Calculated properties

| crystal | symmetry | case | functional | calculated bandgap energy [eV] | expt. |
|---|---|---|---|---|---|
| Sc3BiSe4S2 | P21/m | - | r2SCANh | 2.1 | - |
| TiNb2Ru3(11-20) slab | #164 | slab thickness = 4.4 Å | HSE06 | 0.0 | - |
| Ta2WMo2(010) slab | #42 | slab thickness = 4.6 Å | MS0 | 0.0 | - |
| ZnAs2 | #33 | - | PBEsol | 0.9 | ZnAs2 (P21/c): band gap 0.9 eV (298 K) |
| Co3Ni | I4/mmm | (100) surface, 3.5 Å film | HSE06 | 0.0 | - |
| Pd2AuZn | Fm-3m | (110) surface, 11.0 Å film | r2SCAN | 0.0 | - |
| Mg2Y3(101) slab | #123 | slab thickness = 10.9 Å | HSE06 | 0.0 | - |
| Cu2ZnAl2(100) slab | #59 | slab thickness = 8.1 Å | TM | 0.0 | - |